We ran PBEsol at r2SCAN's lattice on a nearest-neighbor Cl_C–Mg_Si pair in 4H-carborundum (4H, q = -1, C1 defect symmetry) and found that its mean separation of the defect's magnesium atom from 3 neighbouring carbon atoms is 2.024 Å.